Calculated properties

When InP₄N₇(010) [Pmn2₁, no. 31] (In (out of InP₂) termination above 2 N, 2 P (out of InP₂) and 3 N, from the bulk band edges) is calculated with DFT-r2SCAN, the ionization potential is 5.4 eV.